LDA+SOC run on tetragonal Mg1 Rh4 Ti1 Zn2 (space group P4/mmm, #123), in the TiRh₄Zn₂Al lattice finished: D(E) averaged from about 0.2 eV below to about 0.2 eV above E_F = 0.380 states/eV per atom